Computed values

At the GGA-PBE level, SnPbSi$_2$Ge$_4$ [I$\bar{4}$] shows a mixing enthalpy with respect to I$\bar{4}$2d SnSiGe$_2$ and I$\bar{4}$2d PbSiGe$_2$ of 2.448 meV per atom.